DFT results

- Pt2GeSi [No. 51], (100) slab, film thickness 7.5 Å: revPBE (remark: doubtful: it includes the strain energy of another functional's geometry) surface energy 0.5 J/m2
- Ni3Cu [I4/mmm], (100) surface, 5.3 Å film: DFT (PBE) surface energy 2.1 J/m2
- Al2AsBi [No. 156], (11-20) slab, film thickness 12.8 Å: LAK (remark: doubtful: it includes the strain energy of another functional's geometry) surface energy 0.4 J/m2
- Cd2ZnSTe2 [No. 8], (010) slab, film thickness 8.8 Å: DFT (PBE) surface energy 0.2 J/m2